Calculated properties

α-cristobalite SiO2(101) with 4.9 single silanols per nm², band of the bend of OH bonded to Si (mixed with the Si-O stretch of OH bonded to Si; 2 modes per cell) at the reacting site before the step O-SiMe3* + InMe3 → O-InMe2* + SiMe4 (earlier: SiMe3(NMe2) binds at O-H and loses NMe2 as HNMe2), 1.6 nm² cell; r²SCAN+rVV10 (remark: such values missed their lab check in r2SCAN+rVV10); intensity-weighted mean harmonic frequency: 900 1/cm
ordered Hf$_{0.5}$Zr$_{0.5}$O$_{2}$ in Pc, Si-La pair (Si$_{\mathrm{Hf}}$–La$_{\mathrm{Hf}}$), polar orthorhombic phase, Hf and Zr in alternate (001) planes, charge 0, spin 1/2, about C1 symmetry, nucleus: O with 1 Si at 1.69 Å, 1 Zr at 2.26 Å and 1 La at 2.61 Å, 2.09 Å from the atom with the most spin; hybrid DFT (HSE06) (remark: a lower, rearranged state exists); ¹⁷O HFC principal value A$_{ii}$ (lowest in magnitude): -33.4 MHz; intermediate-magnitude principal value of the ¹⁷O hyperfine tensor: -33.6 MHz; ¹⁷O A-tensor eigenvalue of largest magnitude: -187 MHz; core-polarization contribution to the ¹⁷O isotropic hyperfine coupling constant: 43.0 MHz
gaseous GeFCl3, name: trichlorofluorogermane; binary-encounter-Bethe (BEB) theory on G0W0 levels//ωB97X-D3(BJ) (remark: not checked against measurements); total electron ionization cross section at 15 eV: 1.03 Å²; total electron ionization cross section at 20 eV: 4.01 Å²; total electron ionization cross section at 30 eV: 8.39 Å²; total electron ionization cross section at 50 eV: 12.2 Å²; total electron ionization cross section at 70 eV: 13.0 Å²; total electron ionization cross section at 100 eV: 12.8 Å²
Al$_{3}$Ni$_{2}$ in P$\bar{3}$m1, Mo on the Ni site (Mo$_{\mathrm{Ni}}$), chemical potentials bounded by the elemental phases or spontaneous vacancy formation, competing compounds not considered; DFT (r2SCAN) (remark: not checked against measurements); solution energy of Mo under Ni-rich conditions, relative to bulk Mo: 3.34 eV; solution energy of Mo under Al-rich conditions, relative to bulk Mo: 1.75 eV
SiO$_{2}$/Si$_{3}$N$_{4}$ stack, Si atom (bonded to 2 O at 1.64 to 1.65 Å, 1 N at 1.70 Å and 1 Si at 2.38 Å; 1.5 Å from the defect's centre; 0.4 Å into the amorphous SiO2 from the interface) at an O vacancy (charge -1; spin moment 1 μB; 0.4 Å into the amorphous SiO2 from the interface) in a stack; HSE06 ΔSCF (remark: atoms' shifts narrowly missed their lab check; one small model of the interface; the mean of any spin-split line; the carrier is trapped on other atoms nearby; the frozen core made Si's shifts 12% too large in test molecules); XPS binding-energy shift of Si 2p from the same atom's defect-free value: -1.46 eV
4H-carborundum, S-Mg pair (S$_{\mathrm{C}}$–Mg$_{\mathrm{Si}}$), 4H polytype, charge +1, spin 1/2, on the quasi-cubic site of C and the quasi-cubic site of Si, about C1 symmetry, nucleus: C with 3 Si at 1.81 to 1.84 Å and 1 Mg at 2.03 Å, 3.54 Å from the atom with the most spin; hybrid DFT (HSE06); carbon-13 contact hyperfine coupling: 11.8 MHz; ¹³C anisotropic hyperfine parameter b (A∥ = a + 2b): 13.3 MHz; Voronoi spin population of the atom: 0.128 electrons; PAW-sphere s spin population of the atom: 0.004 electrons; site-projected net spin of p character (PAW sphere): 0.074 electrons
HfSSe/HfSe$_{2}$ heterobilayer (HfSSe on top, ordered Se-Hf-S from the bottom) under interlayer sliding from AbC AbC to AbC BcA stacking, anion positions in capital letters, lowest plane first, strained to remove the lattice mismatch; optB86b-vdW (remark: not checked against measurements); in-plane lattice constant: 3.698 Å; change in the vacuum-to-vacuum electric potential difference, top minus bottom: -2.6 mV; 2D switchable OOP polarization (half the absolute change in dipole moment per area): 0.012 pC/m
transition state 1 in the aqueous-phase Si–O scission of the SiO$_{2}$ model cluster Si(OSiH$_{3}$)F$_{2}$-OSiH$_{3}$ by H$_{3}$PO$_{4}$, 6 further explicit waters, etchant at 1 mol/L, associative path; at this point: Si-O forms and 2 H transfers; ωB97M-V/SMD//B3LYP-D4; Si–O(leaving group) Wiberg bond index: 0.71; intrinsic atomic orbital partial charge on the central silicon atom: 2.00 e; IAO charge on the leaving O: -1.01 e; Wiberg index for the partially formed Si-O bond: 0.21
wurtzite GaN with Mg on 8.33% of the cation sites and Ge on 8.33% of the cation sites, stress-free, one quasi-random Ga40Mg4Ge4N48 cell, lowest unconstrained path found for polarization reversal in 48 formula units; DFT (LDA) (remark: not checked against measurements); switching barrier E$_{b}$: 110.9 meV per formula unit
third transition state for Si–N bond breaking in aqueous silicon nitride etching by H2O with the aid of NH$_{3}$ (cluster model Si(NHSiH$_{3}$)$_{2}$(NH$_{2}$)-NH$_{2}$), 3 further explicit waters, etchant at 1 mol/L, associative path; at this point: Si-N breaks; B3LYP-D4/C-PCM; Si–N distance to the leaving group: 2.509 Å; imaginary frequency magnitude: 112 1/cm
an extra Co atom in amorphous SiO2 with one OH group to six Si, charge 0, mean over cells' lowest sites; r²SCAN+rVV10 on r²SCAN geometries (remark: not checked against measurements; the glass is a bond-switching model); solution energy relative to bulk Co: 2.04 eV; solution energy relative to a free cobalt atom: -2.85 eV
bare TiN(100), O atom (bonded to S, and to Ti of the surface; one of 2 alike) of intact adsorbed SO2, coverage 0.86 per nm²; r²SCAN ΔSCF on r²SCAN+rVV10 geometries (remark: not checked against measurements); BE(O 1s) + Φ(adsorbate-free surface) − BE(O 1s, O bonded to S in SO$_{2}$ gas): -6.23 eV; O 1s BE shift, initial-state part (adsorbate-free surface WF added, reference: O bonded to S in gas-phase SO$_{2}$): -2.69 eV; O 1s BE shift due to final-state effects, referenced to O bound to S in SO$_{2}$ vapor (WF of the adsorbate-free surface added to the BE): -3.54 eV
rutile germanium(IV) oxide, Pt on the Ge site (Pt$_{\mathrm{Ge}}$); r²SCAN with HSE06 band edges (remark: spin-orbit coupling matters here, and is left out; less sure for a partly filled d or f shell; the host's gap may be too narrow); trap level E$_{t}$ − E$_{v}$ (+1/0): 0.98 eV; trap depth E$_{c}$ − E$_{t}$ (+1/0): 2.78 eV
In-Ga-Zn oxide (amorphous, 1:4:1 metal atomic ratio), Ga atom (bonded to 4 O; 3.88 Å from the defect) at interstitial H (charge -1; as H on metal; nearest metals In at 1.9 Å, In at 2.1 Å, Ga at 2.8 Å, In at 3.0 Å and Ga at 3.0 Å); HSE06 on r²SCAN geometries (remark: such values missed their lab check; a learned potential made the glass; usually not the lowest form at this charge); ⁷¹Ga quadrupole coupling C_Q (eQV_zz/h): 25.3 MHz
the aqueous cleavage of the Zr-N bond of ZrF3-NH2 (a cluster model of the oxidised surface of a nitride of Zr) by F⁻, 3 further explicit waters, etchant at 1 mol/L, a path on which the metal first binds the new group; LC-ωPBE-D3(BJ)/SMD//B3LYP-D4 (remark: this method missed its lab check; the change with temperature is unreliable; the metal has fewer neighbors than in many solids, so may react far more easily than its film; the metal may hold too few waters; ωB97M-V's barriers on metals are below measured ones); log10 of the Eyring rate constant per bond (s⁻¹) at 80 °C and 1 M etchant: 4.7
SiHCl$_{3}$ adsorbed on silicon-terminated CoSi$_{2}$(111) after deposition of 16.1 at./nm² of silicon, surface cell area 1.12 nm²; rev-vdW-DF2 (remark: this method missed its lab check on clean surfaces); ΔE$_{ads}$ (negative for stable adsorption): -0.36 eV; weakening of adsorption relative to the clean surface (positive if weaker): 0.03 eV
initially bare tetragonal SrTiO3(001), TiO2-ended, after replacing 9.9 O per nm² by S, 1.21 nm² cell; r²SCAN+rVV10 (remark: a rebuilt layer, which a real surface needn't reach); mean Bader charge (added S bonded to 3 Sr and 2 Ti, with at least one of those over 0.6 Å above it): -1.26 e; mean S-Sr bond length (added S bonded to 3 Sr and 2 Ti, with at least one of those over 0.6 Å above it): 3.022 Å; mean S-Ti bond length (added S bonded to 3 Sr and 2 Ti, with at least one of those over 0.6 Å above it): 2.515 Å
aqueous conversion of [Cr(C2H7O7P2)(H2O)5]²⁺ (octahedral, quartet, ligand bound by 1 phosphoryl O, protonated at alcohol O and phosphoryl O ×3) to [Cr(C2H7O7P2)(H2O)4]²⁺ (octahedral, quartet, ligand bound by 2 phosphoryl O, protonated at alcohol O and phosphoryl O ×3), balanced by liquid water; ligand, in any protonation state: 1-hydroxyethane-1,1-diphosphonate; LC-ωPBE-D3(BJ)/SMD//B3LYP-D4 with no outer waters (remark: not checked against measurements); Gibbs energy change under standard-state conditions at 25 °C: -13.0 kJ mol⁻¹
bilayer of α-In2Se3-type Ga2Te3 (fourfold side down) sliding from AbBcA BaAcB to AbBcA CbBaC stacking, stacking listed bottom to top, anions in uppercase; rev-vdW-DF2 (remark: not checked against measurements; rough, as the gap is nearly or fully closed; a layer's own planes slip at some shifts, so it may keep its form only by symmetry; sensitive to the choice of valence shells); interlayer binding energy (in AbBcA CbBaC stacking): 18.99 meV/Å²
OH-terminated anatase TiO$_{2}$(001) (4.7 terminal OH nm⁻²), N atom (in C6H16N2Ti; bonded to 2 C and Ti; one of 2 alike) of the adsorbed product of the step O-H* + O-Ti(NEtMe)3* → (O)2Ti(NEtMe)2* + HNEtMe (earlier: Ti(NEtMe)4 binds at O-H and loses NEtMe as HNEtMe), 0.78 nm⁻² coverage; HSE06 ΔSCF on r²SCAN+rVV10 geometries (remark: its lab check passed, but had no case like this; the real surface's full reconstruction is left out; the product may have lower forms); BE(N 1s) relative to E$_{vac}$ of the surface prior to adsorption (single-line experimental calibration): 403.16 eV
an O dangling bond (backed by two Hf) with F in place of the O near the interface of amorphous HfO2 on monolayer MoS2, 1.2 Å into the amorphous HfO2 from interface 1; HSE06+D3(BJ) (remark: one site in one model; shallow levels aren't counted); stable net charge for a Fermi energy anywhere between the band edges of the MoS$_{2}$ monolayer: 0.00 e
the reaction Ru(PhEt)(chd)* + O* → Ru(cyclo[CH2CHCHCHCHCH])(PhEt)* + OH* on Ru(0001), PhEt: ethylbenzene, chd: 1,3-cyclohexadiene; harmonic transition-state theory on RPBE//rev-vdW-DF2 (remark: an adsorbate's ring lies on the surface, and has nearly left its metal); base-10 logarithm of the per-site reverse rate constant in s⁻¹ at 300 °C and unit coverages: -5.3
bare Ge(100), with buckled dimers (p(2×2)), surface Ge atom (bonded to 3 Ge, and to N of the adsorbate; 0.6 Å below the adsorbate-free surface's top heavy atom) beside intact adsorbed benzotriazole, coverage 0.78 per nm²; HSE06 ΔSCF on r²SCAN+rVV10 geometries (remark: its lab check passed, but had no case like this; a 3p hole stands in for the 3d one); BE(Ge 3d5/2) relative to E$_{vac}$ of the surface prior to adsorption (single-line experimental calibration): 34.27 eV; ΔBE(Ge 3d5/2) vs. the substrate peak: 0.45 eV
lithium- and gallium-codoped wurtzite ZnO, with 25% and 25% of cation sites occupied, respectively, zero external stress, random alloy modelled by one Zn$_{24}$Li$_{12}$Ga$_{12}$O$_{48}$ SQS; r²SCAN+rVV10; ū (cell-averaged internal parameter): 0.3799